DFT results

compound & case & functional & remark & result \\
\hline
the gas-phase ion-pair formation e⁻ + SF2Cl → SF2⁺ + Cl⁻ + e⁻ & - & CCSD(T)//ωB97X-D3(BJ) & not checked against measurements & thermodynamic threshold (T = 0 K) 7.46 eV \\
clean α-Al2O3(0001) surface & F atom (bonded to C; one of 3 alike) of intact adsorbed CF4, θ = 0.73 nm⁻² & r2SCAN on r2SCAN+rVV10 geometries & - & initial-state Bader charge of F (no core hole) -0.65 e; Bader charge on core-ionised F, counting the hole's positive charge 0.08 e; Bader electron gain ΔN of the adsorbate in response to core ionization (overestimates the transferred charge) 0.06 \\
dissociative electron attachment to gas-phase Si(NH2)4 forming NH2⁻ and Si(NH2)3 & - & CCSD(T)//ωB97X-D3(BJ) & not checked against measurements & thermodynamic threshold (T = 0 K) 4.16 eV \\
amorphous In-Ga-Zn-O (In:Ga:Zn = 1:3:2) & Ga atom (bonded to 4 O; 3.78 Å from the defect) at an O vacancy (charge +2; the missing O was bonded to 1 In and 2 Ga; nearest metals Ga at 2.2 Å, In at 2.6 Å, Ga at 3.0 Å, Zn at 3.4 Å and In at 3.5 Å) & LAK on r2SCAN geometries & such values missed their lab check; a learned potential made the glass; includes a lasting rearrangement of the glass & ⁷¹Ga quadrupolar coupling constant C_Q -7.2 MHz \\